DFT results

gaseous EtCOOH⁺, doublet, cation of: propionic acid / ωB97X-D3(BJ) / Hirshfeld spin population on the CH2 group 0.12 / Hirshfeld spin population on the C atom that bears no H 0.05 / Hirshfeld spin population on the OH group 0.04 / Hirshfeld spin population on the O atom that bears no H 0.75